Computed values

formula; system; functional; remark; energy gained by moving H from an interstitial site 4.9 Å into 4H-SiC to the bound site, EF at the valence-band edge of 4H-SiC [eV]; Eb (positive = bound) vs. H_i at 4.9 Å depth in 4H-SiC, EF = (EV + EC)/2 of 4H-SiC [eV]; energy to release H into an interstitial site 4.9 Å into 4H-SiC, Fermi level at the 4H-SiC conduction-band minimum [eV]
O on C's site with added H near the interface of nitrided SiO2 on the polar faces of 4H-SiC; 3.3 Å into the 4H-SiC from interface 1, the Si face, (0001), of 4H-SiC against nitrided SiO2; r2SCAN meta-GGA; "one site in one model; not checked against measurements"; -0.43; 2.17; 0.82